Simulation summary

* amorphous InGaZnO4 (cooled at 270 K/ps), Zn atom (bonded to 5 O at 1.94 to 2.46 Å), defect-free, quenched sample 2: DFT (r2SCAN) (remark: such values missed their lab check; a learned potential made the glass) ⁶⁷Zn C_Q -21.7 MHz, EFG asymmetry parameter η 0.79